DFT results

ordered Ca₃Mg₀.₅Zn₀.₅ [I4/mmm] by r2SCAN → mean Ca Bader volume 29.7 Å³, mean Mg Bader volume 55.4 Å³, mean Zn Bader volume 49.6 Å³
Ca₁₃Al₁₄ [C2/m] by r2SCAN → mean Ca Bader volume 16.4 Å³, mean Al Bader volume 34.6 Å³
NbPSe [Immm] by r2SCAN → mean Nb Bader volume 12.8 Å³, mean P Bader volume 18.2 Å³, mean Se Bader volume 21.7 Å³
CsH₂TeCl₈ [P1̄] by r²SCAN+rVV10 → mean Cs Bader volume 36.5 Å³, mean H Bader volume 3.8 Å³, mean Te Bader volume 15.0 Å³, mean Cl Bader volume 31.1 Å³
Sr₂SnS₅ [P2₁2₁2] by r2SCAN → mean Sr Bader volume 18.2 Å³, mean Sn Bader volume 16.4 Å³, mean S Bader volume 27.6 Å³
NiPtSnO₆ [P4₂nm] by r²SCAN+U → mean Ni Bader volume 8.3 Å³, mean Pt Bader volume 11.4 Å³, mean Sn Bader volume 9.9 Å³, mean O Bader volume 11.6 Å³
CsK(BF₄)₂ [R3̄m] by r2SCAN → mean Cs Bader volume 35.2 Å³, mean K Bader volume 19.0 Å³, mean B Bader volume 1.0 Å³, mean F Bader volume 15.9 Å³
Sm₂CF₂ [P3̄m1] by r2SCAN → mean Sm Bader volume 16.7 Å³, mean C Bader volume 20.2 Å³, mean F Bader volume 13.1 Å³
MgFe3Rh4 [R-3m] by r2SCAN → mean Mg Bader volume 4.8 Å³, mean Fe Bader volume 10.6 Å³, mean Rh Bader volume 18.2 Å³
Na2CuCrF7 [Pnma] by r²SCAN+U → mean Na Bader volume 8.9 Å³, mean Cu Bader volume 8.6 Å³, mean Cr Bader volume 7.6 Å³, mean F Bader volume 14.7 Å³
Ag₃Au₁₂In [P6̄m2] by r2SCAN → mean Ag Bader volume 15.3 Å³, mean Au Bader volume 18.5 Å³, mean In Bader volume 15.0 Å³
AgInTiTe3 [P21/m] by r²SCAN+rVV10 → mean Ag Bader volume 19.8 Å³, mean In Bader volume 27.1 Å³, mean Ti Bader volume 11.3 Å³, mean Te Bader volume 34.9 Å³
Sr₃Pd₂P₄ [C2/m] by r2SCAN → mean Sr Bader volume 18.2 Å³, mean Pd Bader volume 23.0 Å³, mean P Bader volume 23.3 Å³
FrClF₃ [I4/mmm] by r2SCAN → mean Fr Bader volume 41.9 Å³, mean Cl Bader volume 18.2 Å³, mean F Bader volume 15.7 Å³
Cs₂KGa₉ [I4̄m2] by r2SCAN → mean Cs Bader volume 33.8 Å³, mean K Bader volume 21.7 Å³, mean Ga Bader volume 23.7 Å³
YRhSi₃ [I4mm] by r2SCAN → mean Y Bader volume 15.0 Å³, mean Rh Bader volume 21.9 Å³, mean Si Bader volume 15.8 Å³
Sc₆Rh₅ [Immm] by r2SCAN → mean Sc Bader volume 11.1 Å³, mean Rh Bader volume 25.9 Å³
Ba₂PbUS₆ [C2/m] by r²SCAN+rVV10 → mean Ba Bader volume 28.6 Å³, mean Pb Bader volume 22.6 Å³, mean U Bader volume 17.1 Å³, mean S Bader volume 30.8 Å³
CuAgAuZn [I4̄m2] by r2SCAN → mean Cu Bader volume 12.0 Å³, mean Ag Bader volume 16.2 Å³, mean Au Bader volume 19.9 Å³, mean Zn Bader volume 11.8 Å³
Ba₄As₃ [I4̄3d] by r²SCAN+rVV10 → mean Ba Bader volume 28.9 Å³, mean As Bader volume 42.7 Å³
CeTe₂ [P4/nmm] by r²SCAN+rVV10 → mean Ce Bader volume 21.8 Å³, mean Te Bader volume 35.6 Å³
Li₂PtGa [F4̄3m] by r2SCAN → mean Li Bader volume 3.3 Å³, mean Pt Bader volume 30.4 Å³, mean Ga Bader volume 17.4 Å³
ThCr2Si2-type KNi₂Se₂ [I4/mmm] by r2SCAN → mean K Bader volume 20.1 Å³, mean Ni Bader volume 12.7 Å³, mean Se Bader volume 27.7 Å³
AlI₃Cl₄ [Pmn2₁] by r²SCAN+rVV10 → mean Al Bader volume 4.5 Å³, mean I Bader volume 42.5 Å³, mean Cl Bader volume 34.2 Å³